Compound; Space group; System; Theory; Remark; Result
Zr2SrBaO6; No. 38; under uniaxial strain of -0.5% in the [001] direction; rigid-ion Morse (force field); doubtful; "total energy per atom referenced to zero strain 0.260 meV atom⁻¹; uniaxial tensile stress (negative in compression) -1.148 GPa"
MoNbC2; No. 25; +0.5% equibiaxial strain in (001); CHGNet 0.3.0 (machine-learned potential); -; "total energy per atom referenced to zero strain 0.649 meV atom⁻¹; mean in-plane stress (negative in compression) 1.831 GPa"
TiZrHf2O8; No. 21; under uniaxial strain of +0.8% in the [001] direction; r²SCAN; -; "total energy per atom referenced to zero strain 0.354 meV atom⁻¹; uniaxial tensile stress (negative in compression) 1.123 GPa"
In4PAs2Sb; No. 25; -2.4% equibiaxial strain in (001); GGA-PBEsol; -; "total energy per atom referenced to zero strain 7.930 meV atom⁻¹; mean in-plane stress (negative in compression) -1.867 GPa"
CuAu-I ordered GaInAs2; No. 115; +1.5% equibiaxial strain in (001); vdW-DF-C09; -; "total energy per atom referenced to zero strain 3.050 meV atom⁻¹; mean in-plane stress (negative in compression) 1.196 GPa"
MoW3O12; No. 107; -3% equibiaxial strain in (001); PET-OMAD-S (machine-learned potential); -; "total energy per atom referenced to zero strain 30.98 meV atom⁻¹; mean in-plane stress (negative in compression) -11.38 GPa"
Sn2Si5Ge; No. 156; under uniaxial strain of -1% in the [11-20] direction; GFN1-xTB (tight binding); -; "total energy per atom referenced to zero strain 0.542 meV atom⁻¹; uniaxial tensile stress (negative in compression) -0.708 GPa"
wurtzite InSb; P63mc; -2% biaxial strain in the (0001) plane; DFT-LDA; -; "total energy per atom referenced to zero strain 8.794 meV atom⁻¹; mean in-plane stress (negative in compression) -2.100 GPa"